Compound; Space group; Method; L* (CIELAB colour); a* value; CIELAB b*; C* (CIELAB color)
Sc₂FeSnC; No. 123; r²SCAN; 72; -1; 0.00; 1
V₃Te₄; No. 12; r²SCAN; 66; -1; -3; 3
CaIr₂Ga₂; No. 129; r²SCAN; 81; -1; 1; 2
La₄Pt₃Ag; No. 25; r²SCAN; 70; 2; -2; 3
Zr3Zn5; Cmcm; r²SCAN; 75; 4; 1; 4
Ca2Pd4AlSi3; P-4m2; r²SCAN; 83; 2; 6; 6
NbAs (niobium monoarsenide); No. 194; r²SCAN; 78; 0.00; 2; 2
HfPtGa; No. 189; r²SCAN; 77; -4; 0.00; 4
Sr₂Pd₃Ag; No. 194; r²SCAN; 78; 0.00; 4; 4
Y4AsS3; I4/mmm; r²SCAN; 66; 37; 47; 60
Pd₄CuAs₂; No. 123; r²SCAN; 76; 4; 4; 6
LaRhPt2Ga4; R-3m; r²SCAN; 75; 0.00; 3; 3
Ho₂Pt; No. 62; r²SCAN; 77; -5; 7; 8
Ag₄Cl₅; No. 2; r²SCAN+rVV10; 33; 0.00; -6; 6
Hf₃NiRu₂GaAl₂; No. 38; r²SCAN; 77; 4; -1; 5
Y₈P₃Te₄S; No. 166; r²SCAN+rVV10; 59; 3; 3; 4
SrZnIn₃; No. 107; r²SCAN; 81; 3; -7; 8
Ba2Au6Ge; P-3m1; r²SCAN; 82; -4; 8; 9
CaFeCuC; No. 129; r²SCAN; 74; 2; 1; 2
AgAu₆Bi; No. 123; r²SCAN; 86; 2; 7; 7
Ca₂MgAg₃Sn₄; No. 115; r²SCAN; 75; 5; -3; 6
Sr₃Cu₉Si₂; No. 71; r²SCAN; 80; 0.00; 9; 9
CaCu₃Al₂; No. 65; r²SCAN; 79; 1; 6; 6
Hf5ZrAl3; P63/mcm; r²SCAN; 75; -2; -2; 3
Ti₃Pd₅; No. 123; r²SCAN; 76; -3; 1; 3
V₅W₂Al; No. 139; r²SCAN; 78; 2; 0.00; 2
Hf₂PdPt₅; No. 55; r²SCAN; 80; 4; -1; 4
TiFe₂Ni; No. 123; r²SCAN; 82; -2; 3; 4
Mg₆Ir₅Zn; No. 65; r²SCAN; 84; 0.00; 5; 5
Zr₂NbAl; No. 63; r²SCAN; 78; 0.00; -1; 1
Mg₃Rh₄Ga; No. 123; r²SCAN; 77; 0.00; 3; 3
Ba₃Au₄Sn₄; No. 71; r²SCAN; 76; 2; 10; 10